Simulation summary

Q: What does r2SCAN give for TlIn3SbBi3 (Amm2, #38) ((001) plane strained biaxially by +3%) (remark: doubtful)?
A: The strain energy is 7.021 meV atom⁻¹.

Q: What does PBEsol give for PbAs (P-6m2)?
A: The density of states within about 0.2 eV of the Fermi energy is 0.593 states/eV per atom and the average Fermi velocity is 9.359 10⁵ m/s.

Q: What does r2SCAN give for CdF2 (P42/mnm, #136)?
A: The minimum optical phonon frequency ω_min at the Γ point (imaginary modes negative) is 15.56 cm-1, the ⟨ε∞⟩ is 2.421, the n∞ (orientational average) is 1.556 and the refractive index difference ne − no is 0.040.
Experimentally, CdF2 (C1 (fluorite), Fm-3m) has a refractive index of 1.56 (at 589 nm). Experimentally, CdF2 (fluorite, Fm-3m) has an electronic permittivity of 2.4.

Q: What does rev-vdW-DF2 give for MoSn3S8 (Pm)?
A: The computed VBM–CBM gap is 0.0 eV.

Q: What does PBE give for Hf2NbO6 (P-3m1, #164) (-1.2% [0001] uniaxial strain)?
A: The mean strain normal to the load axis is 0.474 %.

Task: estimate the PBE result for ordered Ta5Ge1.5Si1.5 (Fmm2, #42).
Answer: first-shell Ge bond distance (max.) 2.719 angstrom

Q: What does PBE give for Ti2NbRu4Al (R-3m, #166)?
A: The a is 4.362 angstrom, the c-axis lattice parameter is 21.44 angstrom, the density ρ is 8.742 g cm⁻³, the mean NN distance is 2.636 angstrom, the shortest Nb–neighbor distance in the first coordination shell is 2.655 angstrom and the first-shell Nb bond distance (max.) is 2.669 angstrom.

Task: estimate the PET-OMAD-S+D3(BJ) (machine-learned potential) result for ScInO3 (R3c, #161) ((10-10) plane strained biaxially by -1.5%).
Answer: strain energy 4.059 meV atom⁻¹ and mean in-plane stress σ∥ (positive = tensile) -3.630 GPa

Q: What does PBE give for La2O2Se (P-3m1, #164) ((0001) plane strained biaxially by -1%)?
A: The minimum optical phonon frequency ω_min at the Γ point (imaginary modes negative) is 98.79 cm-1.

Q: What does PET-OMat-S (machine-learned potential) give for HfC (Fm-3m, #225) (lattice fixed to that of TiC)?
A: The polycrystalline longitudinal sound velocity is 7.690 km/s, the transverse acoustic velocity vT in polycrystalline form is 4.378 km/s and the ΘD (elastic) is 668.0 K.
Experiment gives unstrained HfC (NaCl type, Fm-3m) a Debye temperature of 552 K (from elastic constants).

Task: estimate the revTPSS result for Ca2PBr (P-6m2).
Answer: heat of formation -1.4 eV atom⁻¹

Q: What does PET-OMat-S (machine-learned potential) give for Sn3GeSi (R3m) (-1% biaxial strain in the (0001) plane)?
A: The average volume per atom is 30 Å^3/atom.